Calculated properties

Crystal & Space group & Case & Functional & Result & measured \\
\hline
SnI2Cl2 & C2/c & - & r2SCAN+rVV10 & bulk modulus B 7 GPa & - \\
ZnMn$_{2}$N & Cmcm & double counting: fixed, bands: pbesol, kelvin: 600 & PBEsol+DMFT at 600 K with no U on the anions and a fixed double counting & DMFT magnetic-ion character of the band-edge states (lesser of the two edge values, 0 if there is no gap or a broad band defines it) 0.00 % & - \\
CdAs2 & I4122 & - & G0W0 with spin-orbit coupling & theoretical energy band gap 0.94 eV & band gap = 1.0 eV (tetragonal) \\
CrTeCl & Pmmn & - & r2SCAN+rVV10 & shear modulus 18 GPa; Young's modulus 46 GPa & - \\
AgLi$_{2}$AsS$_{4}$(112) & I$\bar{4}$2m & - & r2SCAN meta-GGA & surface energy σ 0.40 J/m2 & - \\
CrBa$_{3}$N$_{3}$(10$\bar{1}$1) & P6$_{3}$/m & NM calculation & r2SCAN meta-GGA & surface energy σ 0.60 J/m2 & - \\
Mn$_{12}$Ge$_{5}$(121) & I4/m & - & r2SCAN meta-GGA & electron work function 3.71 eV & - \\
MnScGe & P$\bar{6}$2m & - & r2SCAN meta-GGA & ΔE$_{f}$ -0.68 eV/atom & - \\